{"formula": "trigonal CdGaCsCl6", "sg": "P312, No. 149", "xc": "MACE-MPA-0 (machine-learned potential)", "bulk modulus B [GPa]": 15}
{"formula": "orthorhombic SnNiCuSe4", "sg": "Imma, No. 74", "xc": "r2SCAN", "E_f [eV/atom]": -0.3}
{"formula": "monoclinic Hf3Si2GeN8", "sg": "Cm, No. 8", "case": "at 10 GPa", "xc": "HSE06", "calculated E_g [eV]": 1.8}
{"formula": "trigonal RuW2", "sg": "P-3m1, No. 164", "xc": "HSE06", "average DOS within approximately ±0.2 eV of the Fermi level [states/eV per atom]": 0.779}
{"formula": "rhombohedral HgLaSbS", "sg": "R-3m, No. 166", "xc": "MACE-MPA-0 (machine-learned potential)", "minimum optical phonon frequency ω_min at the Γ point (imaginary modes negative) [cm-1]": 23.41}
{"formula": "monoclinic TiAlLaO5", "sg": "C2/c, No. 15", "case": "-1.5% biaxial strain in the (001) plane", "xc": "PBEsol", "direction-averaged hole mass m_h (harmonic mean) [m_e]": 2.990, "strain energy [meV atom⁻¹]": 4.909, "average in-plane normal stress (+ tensile, − compressive) [GPa]": -4.015}
{"formula": "Sc8ZrP6", "sg": "R-3", "case": "at 1.5 GPa", "xc": "r2SCAN", "unit-cell edge length a [Å]": 6.441, "c-axis length [Å]": 25.36, "theoretical density [g/cm^3]": 3.481, "mean nearest-neighbour distance [Å]": 2.559}
{"formula": "orthorhombic ZnCa2O3", "sg": "Immm, No. 71", "xc": "LDA", "E_f [eV/atom]": -2.6}
{"formula": "tetragonal Zn3CoTi4", "sg": "P4/mmm, No. 123", "xc": "PET-OMat-S (machine-learned potential)", "E_f [eV/atom]": -0.2}
{"formula": "tetragonal Sn2Pt5", "sg": "P4/mmm, No. 123", "xc": "HISS", "average DOS within approximately ±0.2 eV of the Fermi level [states/eV per atom]": 0.150, "polycrystalline shear modulus in the Voigt-Reuss-Hill approximation [GPa]": 72.49, "E_VRH [GPa]": 194.5, "elastic modulus C11 [GPa]": 276.6, "elastic modulus C12 [GPa]": 149.1, "elastic modulus C13 [GPa]": 183.2}
{"formula": "tetragonal Si3ZrO8", "sg": "P-42m, No. 111", "xc": "M06-SX", "calculated E_g [eV]": 6.3}
{"formula": "tetragonal MnNi3La2Ge4", "sg": "P-4m2, No. 115", "xc": "r2SCAN", "net spin moment [μB/atom]": 0.4}
{"formula": "In2ZnSe4", "case": "two-dimensional crystal", "xc": "PBEsol", "remark": "doubtful", "WF [eV]": 6.3}
{"formula": "wurtzite-stannite Cu2HgGeS4", "sg": "Pmn21", "xc": "PBEsol", "E_f [eV/atom]": -0.3}
{"formula": "tetragonal NbK2Br2I4", "sg": "I4/mmm, No. 139", "xc": "SevenNet-0 (machine-learned potential)", "remark": "doubtful: it relaxed to a cell whose proportions differ from the given one's by over 8%", "V/N [Å³ per atom]": 40}
{"formula": "trigonal Al5Ga3N7Sb", "sg": "P3m1, No. 156", "xc": "OFR2", "average DOS within approximately ±0.4 eV of the Fermi level [states/eV per atom]": 0.079}